Computed values

r2SCAN+rVV10 predicts that quaternary Heusler CrFeCoGe (+1.6% biaxial (001) strain at constant perpendicular cell length) has a theoretical Eg of 0.0 eV.
hybrid DFT (HSE06) predicts that hexagonal CsIF2 in P6_3/mmc, no. 194 has a theoretical Eg of 3.9 eV.